DFT results

According to r2SCAN, FeAsP (Pmn21, #31) has a maximum phonon wavenumber of 478 1/cm, a zone-center wavenumber ν_LO of the highest longitudinal mode of 478 1/cm, a mean phonon frequency of 281 1/cm, a Debye temp. (from avg. phonon frequency) of 540 K, a max. phononic bandgap width of 0 1/cm and a zero-point energy of 52.3 meV per atom. According to r²SCAN with spin–orbit coupling, Ca3GaAs3 (Pnma, #62) (remark: The undoped crystal's own electrons and holes change the coefficient by 10 μV/K or more up to 10¹⁹ per cm³ at 900 K, and the second set's often at heavier doping and lower temperature too. Those values hang on the gap, and on giving electrons and holes the same relaxation time. r2SCAN usually makes a gap too narrow. HSE06 gives these bands a gap of 0.95 eV) has an intrinsic thermopower at 600 K with a scattering rate proportional to the density of states of 10 μV/K and an intrinsic thermopower at 900 K with a scattering rate proportional to the density of states of -124 μV/K.